First-principles data

Within mTASK, a (110)-oriented surface of Ni2CuAl3 in P4/mmm (d_slab = 4.1 Å) (remark: doubtful) is found to have a density of states within about 0.2 eV of the Fermi level of 0.482 states/eV per atom. Within HISS, Fe3Pt2Ni in P4/mmm is found to have a density of states within about 0.2 eV of the Fermi level of 0.284 states/eV per atom, a spin polarisation near the Fermi level of -28.41 % and a largest spin moment on one atom of 3.420 μB. Within PBEsol, a (110)-oriented surface of tetragonal Zr2Cu (d_slab = 6.8 Å) is found to have a density of states within about 0.2 eV of the Fermi level of 1.368 states/eV per atom. The (101) surface of Ag2In2Sn in P4/mbm (7.6 Å film) was studied in MVS (remark: doubtful), where its density of states within about 0.2 eV of the Fermi level equals 0.320 states/eV per atom. Within LDA, a (010)-oriented surface of Ca2YAu3 in Cmmm (d_slab = 7.6 Å) is found to have a density of states within about 0.2 eV of the Fermi level of 0.582 states/eV per atom. A (001)-cut slab of Hf2Zn3 (thickness of about 8 Å, with substitution of the outermost Zn by Hg) was studied in r²SCAN, where its density of states within about 0.2 eV of the Fermi level equals 0.775 states/eV per atom. Within LDA, a (001)-cut slab of La3Y2Au3 (film thickness ~11 Å, plane indexed on the ordered lattice) is found to have a density of states within about 0.2 eV of the Fermi level of 1.442 states/eV per atom. A (100)-oriented surface of Ta2Si in I4/mcm (d_slab = 6.1 Å) was studied in PBEsol, where its density of states within about 0.2 eV of the Fermi level equals 1.423 states/eV per atom. Nb2IrPd in P4/mmm was studied in PBEsol, where its density of states within about 0.2 eV of the Fermi level equals 0.780 states/eV per atom, its mean Fermi velocity equals 5.190 10⁵ m/s, its shear modulus (Hill average) equals 103.3 GPa, its Young's modulus (Hill average) equals 271.1 GPa, its elastic constant C11 equals 434.6 GPa and its elastic constant C12 equals 114.7 GPa. Within PBEsol, a (100)-oriented surface of Mn2CoAl2B2 in Cmmm (d_slab = 5.7 Å) is found to have a density of states within about 0.2 eV of the Fermi level of 0.664 states/eV per atom, a spin polarisation near the Fermi level of -20.01 % and a largest spin moment on one atom of 2.270 μB. Within HSE06, a (0001)-cut slab of Pd3Cu (thickness of about 9 Å, with substitution of the outermost Cu by Mn) (remark: doubtful) is found to have a density of states within about 0.2 eV of the Fermi level of 0.378 states/eV per atom. The (11-20) surface of ScZn2 in P6/mmm (6.4 Å film) was studied in r²SCAN, where its density of states within about 0.2 eV of the Fermi level equals 1.080 states/eV per atom. Within HSE06, a (100)-oriented surface of LaCoNiAs2 in I-4m2 (d_slab = 6.1 Å) is found to have a density of states within about 0.2 eV of the Fermi level of 0.263 states/eV per atom, a spin polarisation near the Fermi level of 5.87 % and a largest spin moment on one atom of 1.786 μB. YbCeSe3 in Cmcm was studied in PBEsol (remark: doubtful), where its density of states within about 0.2 eV of the Fermi level equals 4.093 states/eV per atom. A (100)-cut slab of NbNi8 (film thickness ~11 Å, {110}-oriented with respect to the parent cubic axes, Cu in place of the outermost Ni) was studied in LDA, where its density of states within about 0.2 eV of the Fermi level equals 1.069 states/eV per atom. A (11-20)-cut slab of YIr2O6 (~10 Å thick, indexed on the ordered crystal's axes, outermost O replaced by C) was studied in MS-B86bl, where its density of states within about 0.2 eV of the Fermi level equals 0.422 states/eV per atom. A (110)-oriented surface of HfPtNiIn in F-43m (d_slab = 9.0 Å) was studied in r²SCAN, where its density of states within about 0.2 eV of the Fermi level equals 0.623 states/eV per atom. A (101)-cut slab of CaCoSb2 (~8 Å thick, indexed on the ordered crystal's axes, outermost Sb replaced by Bi) was studied in r²SCAN, where its density of states within about 0.2 eV of the Fermi level equals 0.483 states/eV per atom, its spin polarisation near the Fermi level equals -1.96 % and its largest spin moment on one atom equals 1.348 μB. Within r²SCAN, a (11-20)-oriented surface of Sc3GeS2 in P-3m1 (d_slab = 7.4 Å) is found to have a density of states within about 0.2 eV of the Fermi level of 0.476 states/eV per atom. Within LDA (VWN), TiRhCu2 in I4/mmm is found to have a density of states within about 0.2 eV of the Fermi level of 0.419 states/eV per atom and a mean Fermi velocity of 3.839 10⁵ m/s. Within mBEEF, a (010)-oriented surface of HfZrVN3 in Imm2 (d_slab = 8.9 Å) is found to have a density of states within about 0.2 eV of the Fermi level of 0.208 states/eV per atom and a largest spin moment on one atom of 2.302 μB. Within LDA, Nb2Au in P4/nmm is found to have a density of states within about 0.2 eV of the Fermi level of 0.853 states/eV per atom. Within r2SCAN+D3(BJ), Ta2CrS5Se in Cm is found to have a density of states within about 0.2 eV of the Fermi level of 0.357 states/eV per atom, a spin polarisation near the Fermi level of -100 % and a largest spin moment on one atom of 2.256 μB. Within r²SCAN, Ti3MoC3N in R3m is found to have a density of states within about 0.2 eV of the Fermi level of 0.364 states/eV per atom.